crystal	space group	theory	V/N [A^3/atom]
CaY2HfTe6	C2/m	r2SCAN+rVV10	33.3
Na2BaSr6Si2S7	P2_1/m	r2SCANh	27.5
IrTa7Nb7ReO40	P1	r2SCANh	17.6
Zn13TiO14	P1	r2SCAN	12.0
Ba6Ga10Al2O23(O2)	C2	r2SCAN	15.5
Ti2NS2	R-3m	r2SCAN	15.1
RaAl4	I4/mmm	r2SCAN	24.7
SiPSe	C2	rev-vdW-DF2	23.6